{"compound": "oxidation of the Ge–H bond in the Ge cluster model Ge(GeH₃)₂(OH)-H by H₂O₂ in aqueous solution", "system": "one-step oxidation, [etchant] = 1 M, 3 extra explicit H2O", "method": "r²SCAN-D4/SMD//B3LYP-D4", "remark": "this method missed its lab check; B3LYP-D4 and ωB97M-V disagree, so the saddle may be misplaced; ωB97M-V's barriers for Ge and SiGe are far above those from measured etch rates", "Gibbs free energy of activation ΔG‡ at 25 °C for the greatest climb from the reactants or any previously reached minimum [kJ/mol]": 78.8, "log10(k_Eyring/s⁻¹) per bond at 25 °C with 1 mol/L etchant": -1.0}